Within r2SCAN ΔSCF on HSE06 geometries, a Si atom (bonded to 1 Cl at 2.07 Å and 3 Si at 2.30 to 2.37 Å; bonded to the added Cl; 0.9 Å into the Si from the interface) at a Si dangling bond (backed by three Si, a centre of the Pb family) with added Cl (charge 0; 0.2 Å into the Si from the interface) in a stack of SiO2 on Si(001) (model 3) (remark: atoms' shifts narrowly missed their lab check; one small model of the interface; the frozen core made Si's shifts 12% too large in test molecules) is found to have a core-level Si 2p binding-energy shift (relative to the mean line inside the Si without the defect) of 0.72 eV. The reaction B2H6 → H* + B2H5* (dissociative adsorption) on bare W(110) (1.13 nm² cell) was studied in r2SCAN+rVV10 (remark: not checked against measurements; other bonds change too), where its reaction energy (from the separated reactants to the product) equals -2.39 eV. Within DFT (r2SCAN), interstitial F at the coincidence interface of RuAl(110) with Ti-terminated TiN(111) (one solute atom per 1.64 nm², matched at 13:21 surface cells, rotated by 11.3°, TiN strained by 1.7% and -1.2%) (remark: not checked against measurements; an idealized interface, with no sites tried inside the TiN; the conductor would break within itself first) is found to have a free-surface segregation energy from an interstitial site in bulk RuAl (negative if bound) (solute on the TiN fracture surface) of -6.34 eV. a free-standing (111) film of 5 cation layers cut from monoclinic (P21/c) Hf0.5Zr0.5O2 (Hf and Zr in alternate planes, with 4 × (O replaced by NH) on each face per 49 Å² cell) was studied in one-shot HSE06 on r2SCAN+rVV10 orbitals and geometries (remark: not checked against measurements; sensitive to the arrangement of H; the k-mesh can miss a band edge), where its ionisation energy (face with the higher vacuum level) equals 5.69 eV, its ionisation energy (face with the lower vacuum level) equals 5.66 eV, its electron affinity (face with the higher vacuum level) equals 0.92 eV, its electron affinity (face with the lower vacuum level) equals 0.89 eV and its theoretical band gap (counting any surface states) equals 4.77 eV. An O atom (bonded to 2 Ge at 1.73 Å with an angle of 154°; 4.9 Å into the amorphous GeO2 from the interface) in a stack of GeO2-covered Ge(001) (model #2) was studied in HSE06 ΔSCF (remark: atoms' shifts narrowly missed their lab check; one small model of the interface), where its core-level O 1s binding-energy shift (relative to the mean line inside the amorphous GeO2) equals 0.12 eV. CH3C(O)C(CH)CH2/Ru(10-11) was studied in r2SCAN+rVV10//rev-vdW-DF2 (remark: the same calculation in rev-vdW-DF2 missed its lab check), where its formation energy (against CH4(g), H2O(g) and H2(g)) equals 3.66 eV. An O atom (bonded to 3 In and 1 Ga; 3.83 Å from the defect) at interstitial H (charge +1; as a hydroxyl; nearest metals In at 2.8 Å, Ga at 2.9 Å, In at 2.9 Å, In at 3.1 Å and In at 3.1 Å) in a-In-Ga-O (cation ratio In:Ga = 3:1) was studied in DFT (r2SCAN) (remark: such values missed their lab check; a learned potential made the glass; includes a lasting rearrangement of the glass), where its quadrupole coupling C_Q of ¹⁷O equals -2.32 MHz and its field-gradient asymmetry η equals 0.82. Within transition-state theory on ωB97M-V//r2SCAN+rVV10, the reaction N-H* + Hf(NEtMe)4 → N-Hf(NEtMe)3* + HNEtMe (Hf(NEtMe)4 = tetrakis(ethylmethylamido)hafnium) at a full inhibitor layer of acetic acid (bound by AcOH + NH2* → C2H3O2* + NH3; 4.3 per nm²) on a-Si3N4 surface bearing 4.3 NH2 groups and 4.3 NH groups per nm² (1.16 nm² cell, gas at 10 Pa) (remark: not checked against measurements; its edge-sharing tetrahedra may be unusually reactive; one patch of a glass that a learned potential made; the slab has a lower form; with estimated vibrations) is found to have a log10 of the reverse rate constant in s⁻¹ (250 °C) of 4.6 and a log10 of the reaction probability per collision (250 °C) of -19.0. Within DFT (r2SCAN), a Zn atom (neighbours O at 1.94, 1.95 and 1.99 Å; nearest metal Zn at 2.85 Å; 1.87 Å from the defect) at an O vacancy (charge +1; the missing O was bonded to 1 In, 1 Ga and 2 Zn; nearest metals Zn at 1.9 Å, Zn at 1.9 Å, In at 2.2 Å, Ga at 2.9 Å and Ga at 3.6 Å) in amorphous mixed oxide of indium, gallium and zinc in the atomic proportions 1:1:2 (remark: a learned potential made the glass; it may ionize in a larger cell; this form is never the stable one in HSE06) is found to have a net s spin on the atom (in its PAW sphere) of 0.039 electrons, a net p spin on the atom (in its PAW sphere) of 0.040 electrons and a net d spin on the atom (in its PAW sphere) of 0.007 electrons. Within transition-state theory on rev-vdW-DF2//r2SCAN+rVV10 (no better than guessing on published processes), the initial uptake of HfCl4 after the inhibitor (dimethylamino)trimethylsilane (100 Pa; a layer with a one-molecule gap in each cell wherever it stays) on bare TiC(100) versus amorphous SiO2 with 4.1 OH per nm² (precursor at 10 Pa) (remark: this method missed its lab check on sticking probabilities; first steps on ideal surfaces, not a film's selectivity; one patch of a glass that a learned potential made; the slab has a lower form; this approach missed its lab check on selectivity; uptake on SiO2 may be too high; uptake on TiC(100) may be too high) is found to have a log10 of the uptake rate on TiC(100) over that on SiO2 (150 °C) of 3.1 and a log10 of the uptake rate on TiC(100) over that on SiO2 (250 °C) of 3.4. Within hybrid DFT (HSE06), missing oxygen atom in amorphous In-Zn oxide with an In-to-Zn atomic ratio of 1:1 (162-atom sample no. 6, Fermi level at the conduction band minimum, against ½O2) (remark: a learned potential made the glass; not checked against measurements) is found to have a formation energy at the most stable site (charge +2) of 1.90 eV and a formation energy at the most stable site (charge 0) of 2.32 eV. Within PBE0-D3(BJ)//ωB97X-D3(BJ), the product complex of the gas-phase protolysis Nb((CH3)3CN)(N(CH3)2)3 + HCOOH → Nb((CH3)3CN)(N(CH3)2)2(HCOO) + HN(CH3)2 (singlet) (remark: not checked against measurements) is found to have an enthalpy at 298 K relative to the separated reactants of -145.0 kJ/mol. Within PBEsol ΔSCF on r2SCAN+rVV10 geometries, bare monoclinic ZrO2(001) (remark: its lab check passed, but had no case like this; the surface is metastable, as it has a lower form; its calibration, in a metal, may not carry over) is found to have a core-level Zr 3d5/2 binding energy (interior line, about 5 Å deep, from the vacuum level, calibrated to one measured line) of 186.89 eV. W monovacancy in a freestanding 2H-phase WS2 monolayer was studied in r2SCAN+rVV10 (remark: such values missed their lab check), where its transition level above valence band (+1/0) equals -0.17 eV, its transition level below conduction band (+1/0) equals 2.14 eV, its transition level relative to the vacuum level (+1/0) equals -6.12 eV, its transition level above valence band (0/-1) equals 1.12 eV, its transition level below conduction band (0/-1) equals 0.85 eV and its transition level relative to the vacuum level (0/-1) equals -4.83 eV. The reaction O-H* + Mo(NMe2)4 → O-Mo(NMe2)3* + HNMe2 (Mo(NMe2)4 = tetrakis(dimethylamido)molybdenum) on Cu2O(100) with 5.6×10¹⁴ cm⁻² bridging OH (copper native oxide model) (1.43 nm² cell, gas at 10 Pa) was studied in transition-state theory on rev-vdW-DF2//r2SCAN+rVV10 (remark: this method missed its lab check on sticking probabilities), where its Arrhenius activation energy of the reaction from the adsorbed state (250 °C) equals 0.38 eV, its log10 of the rate constant of the reaction from the adsorbed state in s⁻¹ (250 °C) equals 7.0, its log10 of the reverse rate constant in s⁻¹ (250 °C) equals 4.7 and its log10 of the reaction probability per collision (250 °C) equals -3.4. a Ti vacancy in a stack of amorphous HfO2 between Ti3AlC(001) electrodes (in the electrode's outer plane at interface 1, at a site bonded to 4 Al + 1 C + 1 O, 7.2×10¹³ per cm²) was studied in hybrid DFT (HSE06) (remark: one site in one model; includes a wider rearrangement of the stack; run without spin; only its sign was checked against measurements), where its shift of the electron barrier (positive if the effective work function rises) equals 0.18 eV. An O atom (bonded to 2 In, 1 Ga and 1 Zn at 1.85 to 2.23 Å) in amorphous mixed oxide of indium, gallium and zinc in the atomic proportions 3:1:1 (defect-free, quenched sample 2) was studied in DFT (r2SCAN) (remark: such values missed their lab check; a learned potential made the glass), where its quadrupole coupling C_Q of ¹⁷O equals 2.94 MHz and its field-gradient asymmetry η equals 0.78. Within rev-vdW-DF2, atomic H coadsorbed with 3.0 preadsorbed I atoms per nm² on Rh(111) (1.01 nm² cell) (remark: this method missed its lab check on clean surfaces) is found to have a formation energy (against H2(g)) of -0.49 eV and a change in adsorption energy from the clean surface (positive if weaker) of 0.03 eV. the gas-phase reaction AsF3 + H2O → AsF2(OH) + HF was studied in ωB97M(2)//PBE0-D3(BJ) (remark: not checked against measurements; the barrier from the reactants' complex may be much higher), where its activation enthalpy at 298 K (one step, from separated reactants) equals 77.3 kJ/mol. Within transition-state theory on r2SCAN+rVV10, the reaction Hf-N + NH3 → Hf-NH2 + H-N of one molecule with one Hf-N bond in amorphous Hf2Si2O5N2 (at one 2.33 Å bond picked as typical, with the attacked Hf bonded to 6 O and 1 N, and the leaving N to 1 Si and 3 Hf at angles of 90°, 101° and 114° to the bond) (remark: not checked against measurements; a learned potential made the glass; other bonds change too; includes the molecule's move from another atom, where it may react more easily; no tunnelling or back reaction) is found to have a log10 of the prefactor in s⁻¹ (including the zero-point term, 25 °C) of 14.7, a log10 of the prefactor in s⁻¹ (including the zero-point term, 400 °C) of 13.4 and a log10 of the prefactor in s⁻¹ (including the zero-point term, 900 °C) of 13.0. wurtzite Al0.67Sc0.33N with B on 16.7% of the cation sites ((0001) film at +1% biaxial strain, one quasi-random Al24Sc16B8N48 cell, lowest unconstrained path found for polarization reversal in 48 formula units) was studied in HSE06 on r2SCAN+rVV10 geometries, where its theoretical band gap (at the transition state) equals 2.85 eV. the reaction Ir(EtCp)(chd)* → Ir(cyclo[C(CHCH3)CHCHCHCH])(chd)* + H* on Ir(111) precovered with 5.0 O per nm² (1.61 nm² cell, chd: 1,3-cyclohexadiene) was studied in rev-vdW-DF2 (remark: this method missed its lab check on clean surfaces' barriers; any barrier to entering the layer is left out), where its energy of the transition state relative to the gas-phase reactant equals -0.67 eV. An N atom (bonded to 4 Si at 1.80 to 2.03 Å; 2.0 Å from the defect's centre; 5.5 Å into the amorphous Si3N4 from the interface) at a Si dangling bond (backed by three N) (charge +1; 6.4 Å into the amorphous Si3N4 from the interface) in a stack of model 2 of the SiO2/Si3N4 interface was studied in r2SCAN ΔSCF on HSE06 geometries (remark: atoms' shifts narrowly missed their lab check; one small model of the interface), where its core-level N 1s binding-energy shift (relative to the mean line inside the amorphous Si3N4 without the defect) equals 2.03 eV. Si substituting for Al at the coincidence interface of NiAl(110) with Si-terminated 3C-SiC(111) (one solute atom per 1.16 nm², matched at 10:14 surface cells, rotated by 10.9°, SiC strained by 1.4% and -0.6%) was studied in DFT (r2SCAN) (remark: not checked against measurements; an idealized interface, with no sites tried inside the SiC), where its free-surface segregation energy from a substitutional site in bulk NiAl (negative if bound) (solute on the NiAl fracture surface) equals -0.30 eV. Within RPBE ΔSCF on r2SCAN+rVV10 geometries, a surface Ti atom (bonded to 5 N, and to O of the adsorbate; level with the adsorbate-free surface's top heavy atom; one of 2 alike) beside reacted tBuCOOH (split into C5H9O2 (on Ti) and H (on Ti)) on clean TiN(100) surface (coverage 0.86 per nm²) (remark: its lab check passed, but had no case like this; its calibration, in a metal, may not carry over; other products may be lower) is found to have a core-level Ti 2p3/2 binding energy (from the Fermi level, calibrated to one measured line) of 455.10 eV. D0a Ni3Mo (averaged over orientations, single crystal with fully diffuse surfaces, with the a axis shorter than b) was studied in PBEsol + a Boltzmann size-effect model (remark: not checked against measurements; its bulk resistivity comes from a calculation that missed its lab check), where its thin-film resistivity at 295 K (5 nm thick) equals 58.2 μΩ cm, its thin-film resistivity at 295 K (10 nm thick) equals 47.0 μΩ cm, its thin-film resistivity at 295 K (20 nm thick) equals 41.5 μΩ cm and its thin-film resistivity at 295 K (50 nm thick) equals 38.4 μΩ cm. Mg and Ti co-doped wurtzite AlN (8.33% and 8.33% of cation sites, respectively) (stress-free, one quasi-random Al40Mg4Ti4N48 cell, lowest unconstrained path found for polarization reversal in 48 formula units) was studied in r2SCAN+rVV10, where its volume per cation site (at the transition state) equals 21.74 Å³, its c/a ratio (at the transition state) equals 1.595 and its theoretical band gap (at the transition state) equals 2.25 eV. Within HSE06 on r2SCAN geometries, an extra Mo atom in organosilicate glass (SiCOH) with CH2 as a quarter of its bridges (charge +3, Fermi level at mid-gap, mean over cells' lowest sites) (remark: not checked against measurements; the glass is a bond-switching model) is found to have a solution energy (against a free Mo atom) of 3.87 eV. Within ωB97M-V//ωB97X-D3(BJ), the gas-phase reaction MoOF4 + SiF(OSiH3)3 → Mo(OSi(OSiH3)3)F5 (second reactant: a molecular model of a fluoride; surface modeled: silica) (remark: not checked against measurements) is found to have a reaction enthalpy at 298 K of 40.4 kJ/mol, a Gibbs energy of reaction at 100 °C and 1 bar of 104.1 kJ/mol, a Gibbs energy of reaction at 200 °C and 1 bar of 121.8 kJ/mol, a Gibbs energy of reaction at 300 °C and 1 bar of 139.5 kJ/mol and a Gibbs energy of reaction at 400 °C and 1 bar of 157.1 kJ/mol. Within ωB97X-D3(BJ), gaseous CrH⁻ (quintet, anion of: chromium monohydride) (remark: a ground state's spin is unsure) is found to have a Cr-H distance of 1.742 Å. Within rev-vdW-DF2, F/Mo(321) adlayer system with atomic F (1.11 nm² cell) is found to have a work function (17.1 per nm²) of 6.50 eV, a mean Bader charge per adsorbate (17.1 per nm²) of -0.64 e, a work function (18.0 per nm²) of 6.65 eV and a mean Bader charge per adsorbate (18.0 per nm²) of -0.63 e. Within r2SCAN+rVV10, Ta_2/InP(110) (clean surface) (lowest form found, including any reaction with the surface) (remark: an atom lies within the surface; it reacts with the surface, and a lower structure may well be missing) is found to have a shortest Ta-Ta distance within the cluster of 3.01 Å, a shortest distance to a surface P atom of 2.37 Å, a net Bader charge on the cluster of 2.48 e, a net Hirshfeld spin moment on the cluster of 0.0 μB and an adhesion energy against the free cluster frozen in this shape (positive if bound) of 11.36 eV.